film of cubic TmTl(110) on cubic strontium oxide (100), lattice match 2 by r²SCAN+rVV10 → shortest distance across 2.19 Å, interface dipole 3.46 eV
cubic rubidium fluoride (100)/tetragonal SrZnF4(001) heterojunction by r²SCAN+rVV10 with HSE06 band edges → valence offset (film less substrate) 1.07 eV, conduction offset (film less substrate) 1.15 eV
film of orthorhombic Ag3Sn(021) on orthorhombic copper monotelluride (001) by r²SCAN+rVV10 → work of separation 0.575 J/m², shortest distance across 2.85 Å, contact potential -0.265 eV
R-3c TeO3(0001) on R-3 ZnGeO3(0001) by r²SCAN+rVV10 with HSE06 band edges → valence offset (film less substrate) 0.0371 eV, conduction offset (film less substrate) -1.28 eV
Y2B2O in R-3m by r2SCAN → shear modulus 131 GPa, Young's modulus 308 GPa
magnesium oxide (001) with a vanadium(110) overlayer by r²SCAN+rVV10 (remark: this method failed a lab check: a work of adhesion's change between two substrates) → work of separation 1.14 J/m², work of adhesion (at most twice the metal's surface energy) 1.14 J/m², contact angle 128 degrees
monoclinic bismuth oxide (010)/monoclinic gadolinium tantalate (001) heterojunction, lattice match 2 by r²SCAN+rVV10 with HSE06 band edges (remark: 4f levels left out) → valence offset (film less substrate) 1.66 eV, conduction offset (film less substrate) -0.883 eV
InGaAs (In fraction 0.875)/In0.5Al0.25Ga0.25As heterostructure, pseudomorphic on In0.625Al0.375As(001) by HSE06 with spin–orbit coupling → electron barrier from the first layer into the second 0.384 eV, hole barrier from the first layer into the second 0.186 eV, calculated first layer's gap 0.362 eV, calculated second layer's gap 0.932 eV
ZnCdSe (Zn fraction 0.5625)/CdMgS (Cd fraction 0.5625) heterostructure, pseudomorphic on Zn0.75Cd0.25Se(001) by HSE06 with spin–orbit coupling → electron barrier from the first layer into the second 0.196 eV, hole barrier from the first layer into the second 1.01 eV, calculated first layer's gap 1.79 eV, calculated second layer's gap 2.99 eV
hexagonal indium nitride (10-10)/cubic zinc gallate (111) heterojunction, lattice match 2 by r²SCAN+rVV10 with HSE06 band edges → valence offset (film less substrate) 1.82 eV, conduction offset (film less substrate) -1.91 eV
GaAsSb (Sb fraction 0.125)/InGaP (In fraction 0.5625) heterostructure, pseudomorphic on GaAs(001) by HSE06 with spin–orbit coupling → electron barrier from the first layer into the second 0.138 eV, hole barrier from the first layer into the second 0.640 eV, calculated first layer's gap 1.06 eV, calculated second layer's gap 1.84 eV
Im-3m W(100) on Fm-3m SrO(100) by r²SCAN+rVV10 (remark: this method failed a lab check: work of separation) → work of separation 1.47 J/m²